Calculated properties

PtPdSi2 (space group P21/m), (001) surface, 12.1 Å film by DFT (PBE) -> average nearest-neighbor distance 2.440 Å, slab thickness between the outermost nuclei 11.02 Å, shortest interatomic distance d_min 2.408 Å
MoSeTe (space group P63mc), sheet, 3 layers by rev-vdW-DF2 -> average nearest-neighbor distance 2.612 Å, separation of the outermost nuclei along the surface normal 17.12 Å, avg. interlayer spacing 6.815 Å
CoCu₂ (space group Fm-3m), (111) face, 9.6 Å film by DFT (PBE) (remark: doubtful: the cells may differ in a second way, such as a distortion that only some of them made, so their differences needn't come from the stated change) -> average nearest-neighbor distance 2.379 Å, slab thickness between the outermost nuclei 6.518 Å, shortest interatomic distance d_min 2.360 Å
CuBi₂ (space group I4/mcm), (101) face, 4.4 Å film by DFT (PBEsol) -> average nearest-neighbor distance 2.605 Å, slab thickness between the outermost nuclei 3.043 Å, shortest interatomic distance d_min 2.449 Å
CdO, thin (110)-oriented layer, about 14 Å thick, with Ni for the outermost Cd by DFT (LDA) -> average nearest-neighbor distance 2.036 Å, separation of the outermost nuclei along the surface normal 11.44 Å, nearest-neighbor distance between a substituted site and the rest of the film 1.811 Å
WSSe (space group Imm2), two-dimensional structure, 2 layers by PBE+D3(BJ) -> average nearest-neighbor distance 2.449 Å, separation of the outermost nuclei along the surface normal 9.723 Å, avg. interlayer spacing 6.282 Å
TiNbO4 (space group I-4m2), (100) surface, 7.8 Å film by DFT (PBE) -> average nearest-neighbor distance 1.888 Å, slab thickness between the outermost nuclei 6.207 Å, shortest interatomic distance d_min 1.793 Å
Zn₂SO (space group P4/mmm), (110) face, 9.5 Å film by DFT (PBEsol) -> average nearest-neighbor distance 2.177 Å, slab thickness between the outermost nuclei 7.851 Å, shortest interatomic distance d_min 1.992 Å
PdNiGeSi (space group P2₁/m), (010) face, 6.9 Å film by DFT (PBEsol) -> average nearest-neighbor distance 2.293 Å, slab thickness between the outermost nuclei 5.291 Å, shortest interatomic distance d_min 2.211 Å
GaAlAsSb (space group R3m), (11-20) face, 12.6 Å film by DFT (PBEsol) -> average nearest-neighbor distance 2.506 Å, slab thickness between the outermost nuclei 11.47 Å, shortest interatomic distance d_min 2.438 Å
ReFe₃ (space group P6₃/mmc), (0001) face, 6.0 Å film by DFT (PBEsol) (remark: doubtful) -> average nearest-neighbor distance 2.405 Å, slab thickness between the outermost nuclei 3.864 Å, shortest interatomic distance d_min 2.397 Å
chalcopyrite-type ZnGeP₂, (110) face, 5.8 Å film by DFT (PBE) -> average nearest-neighbor distance 2.317 Å, slab thickness between the outermost nuclei 4.491 Å, shortest interatomic distance d_min 2.240 Å
Sc4InN5 (space group I4/m), (001) surface, 6.8 Å film by DFT (PBEsol) -> average nearest-neighbor distance 2.189 Å, slab thickness between the outermost nuclei 4.550 Å, shortest interatomic distance d_min 2.171 Å
MnFePdSi, thin (110)-oriented layer, about 8 Å thick, with Cu for the outermost Fe by DFT (PBEsol) -> average nearest-neighbor distance 2.467 Å, separation of the outermost nuclei along the surface normal 6.735 Å, nearest-neighbor distance between a substituted site and the rest of the film 2.495 Å
Mg₂SSe (space group R3m), (11-20) face, 4.1 Å film by DFT (PBE) -> average nearest-neighbor distance 2.409 Å, slab thickness between the outermost nuclei 2.557 Å, shortest interatomic distance d_min 2.375 Å
Sn₃GeS₅Se₃, two-dimensional structure by DFT (PBEsol) -> average nearest-neighbor distance 2.537 Å, separation of the outermost nuclei along the surface normal 3.351 Å, lattice parameter a 3.646 Å, cell length b 12.59 Å, mean Sn–neighbor distance (6 nearest neighbors) 2.613 Å, mean Ge–neighbor distance (6 nearest neighbors) 2.485 Å
ScNbO₄ (space group I4₁/a), (001) face, 8.0 Å film by DFT (PBE) -> average nearest-neighbor distance 1.914 Å, slab thickness between the outermost nuclei 7.179 Å, shortest interatomic distance d_min 1.856 Å
ScAlN2 (space group P4/mmm), (110) surface, 4.3 Å film by DFT (PBEsol) -> average nearest-neighbor distance 2.043 Å, slab thickness between the outermost nuclei 2.258 Å, shortest interatomic distance d_min 1.939 Å
ScAuGe (space group P6₃mc), (10-10) face, 14.9 Å film by DFT (PBEsol) -> average nearest-neighbor distance 2.658 Å, slab thickness between the outermost nuclei 13.80 Å, shortest interatomic distance d_min 2.561 Å
hcp Co (space group P6₃/mmc), (0001) face, 10.1 Å film by DFT (PBE) -> average nearest-neighbor distance 2.447 Å, slab thickness between the outermost nuclei 7.997 Å, shortest interatomic distance d_min 2.434 Å
NiAgAl₂ (space group R3m), (11-20) face, 7.1 Å film by DFT (PBE) -> average nearest-neighbor distance 2.528 Å, slab thickness between the outermost nuclei 5.778 Å, shortest interatomic distance d_min 2.311 Å
rock-salt HfC (space group Fm-3m), (001) surface, 9.2 Å film by DFT (PBEsol) -> average nearest-neighbor distance 2.254 Å, slab thickness between the outermost nuclei 6.920 Å, shortest interatomic distance d_min 2.211 Å
cubic Ag₂O, (111) face, 5.4 Å film by DFT (PBEsol) -> average nearest-neighbor distance 2.051 Å, slab thickness between the outermost nuclei 4.184 Å, shortest interatomic distance d_min 2.024 Å
Ga5P2As3 (space group Imm2), (100) surface, 5.9 Å film by DFT (r2SCAN) -> average nearest-neighbor distance 2.376 Å, slab thickness between the outermost nuclei 4.469 Å, shortest interatomic distance d_min 2.321 Å